First-principles data

Y2RhAl3 (R-3m) by r2SCAN meta-GGA => modulus of the aluminum nuclear quadrupole coupling e²Qq/h 4.54 MHz, highest nuclear quadrupole resonance frequency of aluminum 1.22 MHz
tetragonal Ti2Ni9Pd (P4/mmm) by r2SCAN meta-GGA => magnetic moment at the Ti site -0.11 Bohr magnetons, magnetic moment at the Pd site 0.19 Bohr magnetons
Sr3AsBrCl2 (P4/mmm) by r²SCAN+rVV10 => Sr–As nearest-neighbor distance 3.02 Å, Sr–Cl nearest-neighbor distance 3.02 Å, Sr–Br nearest-neighbor distance 3.07 Å
monoclinic Sr4Sb2O9 (P21/c) by r2SCAN meta-GGA => cell volume per atom 14 A^3/atom
monoclinic Cs2Pt(CO3)2 (C2/m) by HSE06 hybrid DFT => theoretical Eg (direct) 3.19 eV, theoretical band gap with SOC 3.23 eV, theoretical direct gap Eg,dir with spin-orbit coupling included 3.24 eV
triclinic Ba16Nb5N19 (P-1) by r2SCAN meta-GGA => inverse volume compressibility 60.7 GPa
triclinic Y4Zr3O12 (P1) by r2SCAN meta-GGA => C24 12.3 GPa, C25 -11.1 GPa, C26 4.2 GPa, C34 -1.3 GPa, C35 12.2 GPa, C36 -10.0 GPa
tetragonal Ca2YIn (P4mm) by r2SCAN meta-GGA => bulk modulus B0 29 GPa
C16H13NO4S (P-1) by r²SCAN+rVV10 => avg. Bader charge (C) 0.13 e, avg. Bader charge (H) 0.11 e, avg. Bader charge (O) -1.29 e, avg. Bader charge (N) -1.44 e, avg. Bader charge (S) 3.14 e
orthorhombic Bi2GeS4 (Pnma) by r²SCAN+rVV10 => electron effective mass me* along the b direction 0.28 mₑ, electron effective mass me* along the c direction 0.30 mₑ, electron m* (∥ a) 0.59 mₑ
monoclinic CsKCdCl4 (P21/m) by r²SCAN + spin-orbit coupling => spin-orbit-induced spin splitting in the valence band 0.00 meV, valence-band linear Rashba/Dresselhaus spin-splitting coefficient 0.00 eV Å, conduction-band spin splitting 0.00 meV, conduction-band spin-splitting constant α 0.00 eV Å
orthorhombic Na2TbMoO4(PO4) (Ibca) by HSE06 hybrid DFT (remark: 4f levels left out) => theoretical Eg (direct) 5.76 eV